According to r2SCAN+U, Sr<sub>2</sub>NiF<sub>8</sub> in No. 12 has an energy above the hull (EAH) of 52 meV per atom and a ρ of 4.01 g/cm3.